{"formula": "PrPdSb", "sg": "P63/mmc", "xc": "r²SCAN", "bulk modulus [GPa]": 89}
{"formula": "La2NiCuSi4", "sg": "Amm2", "xc": "r²SCAN", "bulk modulus [GPa]": 107}